First-principles data

compound, symmetry, case, method, result, measured
rhombohedral ScInSe₂, R3̄m, calcium-for-scandium substitution, "the study of a defect (r²SCAN+rVV10, against HSE06's band edges)", "defect formation energy for a midgap Fermi level, minimized over the allowed atomic chemical potentials 0.01 eV", -
K2PdSe2, Immm, -, r²SCAN, ΔH_f -1.06 eV per atom, -
orthorhombic Ti₂SnO₆, Pnnm, -, HSE06, calculated lowest direct bandgap 3.48 eV; calculated band gap including spin-orbit coupling 3.48 eV, -
monoclinic BaMnGaF₇, C2/c, -, r²SCAN+U, ρ 4.92 g/cc; ΔE vs. competing phases -4 meV/atom, -
rhombohedral platinum(IV) sulfide (PtS₂), R3̄m, -, r²SCAN+D4, ρ 7.18 g/cc; ΔE vs. competing phases 7 meV/atom, "PtS2 (hexagonal, P-3m1): density = 7.66 g/cm³ (powder)"
Zr15NbO32, P1, -, r²SCAN, ΔH_f -3.67 eV per atom, -
triclinic CuGa₇Al₈Sb₁₆, P1, -, HSEsol, ΔH_f -0.18 eV per atom, -
Ba2GeAs2, P21/c, -, r²SCAN, ΔH_f -1.10 eV per atom, -
tetragonal Mg₂ZrCu(1 0 0) surface, I4/mmm, -, r²SCAN, work function Φ 3.59 eV, -
monoclinic AgSbTe, C2/m, -, "r²SCAN+rVV10, harmonic", "min ω_opt(Γ) (r2SCAN, < 0 if imaginary) 35 cm^-1; highest q = 0 phonon frequency from the analytic part of the r2SCAN dynamical matrix 179 cm^-1; r2SCAN frequency of the softest cell-doubling mode (imaginary shown as negative) 17 cm^-1; softest unstable phonon frequency calculated with the r2SCAN functional (negative, or 0 if there is none) 0 cm^-1; maximum phonon wavenumber at the r2SCAN level 181 cm^-1; mode-averaged phonon frequency ω_avg from the r2SCAN meta-GGA 93 cm^-1", -
monoclinic SmCoC₂, Cc, -, r²SCAN+rVV10, volume per atom 12.4 Å^3/atom, -
rhombohedral scandium(III) hydroxide (Sc(OH)₃), R3̄, -, r²SCAN, hole polaron level above the VBM 2.71 eV; STH binding energy 1.079 eV, -
triclinic TiV₂O₄(1 1̄ 1) surface, P1̄, on: anion, r²SCAN+U, H adsorption energy at an anion site 0.76 eV, -
rock-salt lutetium bismuthide(1 1 0) surface, Fm3̄m, -, r²SCAN+rVV10, work function Φ 4.10 eV, -
tetragonal ScMn₄Al₈, I4/mmm, -, r²SCAN, shear modulus μ 85 GPa; Young's modulus of elasticity 197 GPa, -
trigonal Re₂Fe₇, P3̄m1, -, r²SCAN, ρ 11.27 g/cc; ΔE vs. competing phases 21 meV/atom; cohesive energy (E_coh) 5.28 eV per atom; D(E_F) 0.40 per eV per atom, -